natisite-type GeNa2O5Ti, temperature: 300 by Boltzmann equation in PET-MAD, on a structure that the potential relaxed and DFT didn't => mean relative phonon linewidth at 300 K (BTE, machine-learning potential) 8.45 %
lithium nickel vanadate (Imma), temperature: 300 by Boltzmann equation in PET-OMat, on a structure that the potential relaxed and DFT didn't => mean relative phonon linewidth at 300 K (BTE, machine-learning potential) 3.33 %, relative coherence contribution to the lattice thermal conductivity at 300 K (BTE, machine-learned potential) 8.15 %, relative contribution of four-phonon processes to the scattering of heat-carrying modes at 300 K, from the Boltzmann transport equation with a machine-learned potential 8.4 %, κ-weighted median phonon MFP (MLIP, BTE, 300 K) 20.8 nm
Ni5As2O10 (P-1), temperature: 300 by Boltzmann equation in PET-OMat, on a structure that the potential relaxed and DFT didn't => mean relative phonon linewidth at 300 K (BTE, machine-learning potential) 9.53 %
ε-iron monosilicide (P213), temperature: 300 by Boltzmann equation in PET-OMat, on a structure that the potential relaxed and DFT didn't => mean relative phonon linewidth at 300 K (BTE, machine-learning potential) 0.61 %, relative coherence contribution to the lattice thermal conductivity at 300 K (BTE, machine-learned potential) 0.89 %, relative contribution of four-phonon processes to the scattering of heat-carrying modes at 300 K, from the Boltzmann transport equation with a machine-learned potential 3.6 %, κ-weighted median phonon MFP (MLIP, BTE, 300 K) 33.4 nm
B3CoV (Cmcm), temperature: 300 by Boltzmann equation in PET-MAD, on a structure that the potential relaxed and DFT didn't => mean relative phonon linewidth at 300 K (BTE, machine-learning potential) 0.53 %, relative coherence contribution to the lattice thermal conductivity at 300 K (BTE, machine-learned potential) 0.41 %, relative contribution of four-phonon processes to the scattering of heat-carrying modes at 300 K, from the Boltzmann transport equation with a machine-learned potential 4.2 %, κ-weighted median phonon MFP (MLIP, BTE, 300 K) 89.1 nm
MgHg2Se3 (Imm2), temperature: 300 by Boltzmann equation in PET-MAD, on a structure that the potential relaxed and DFT didn't => mean relative phonon linewidth at 300 K (BTE, machine-learning potential) 8.05 %
CPt2Y6 (P21/c), temperature: 300 by Boltzmann equation in PET-OMat, on a structure that the potential relaxed and DFT didn't => mean relative phonon linewidth at 300 K (BTE, machine-learning potential) 3.00 %, relative coherence contribution to the lattice thermal conductivity at 300 K (BTE, machine-learned potential) 16.05 %, relative contribution of four-phonon processes to the scattering of heat-carrying modes at 300 K, from the Boltzmann transport equation with a machine-learned potential 17.5 %, κ-weighted median phonon MFP (MLIP, BTE, 300 K) 19.0 nm
MgCoF6 (R-3), temperature: 300 by Boltzmann equation in PET-OMat, on a structure that the potential relaxed and DFT didn't => mean relative phonon linewidth at 300 K (BTE, machine-learning potential) 3.31 %, relative coherence contribution to the lattice thermal conductivity at 300 K (BTE, machine-learned potential) 6.74 %, relative contribution of four-phonon processes to the scattering of heat-carrying modes at 300 K, from the Boltzmann transport equation with a machine-learned potential 13.6 %, κ-weighted median phonon MFP (MLIP, BTE, 300 K) 23.1 nm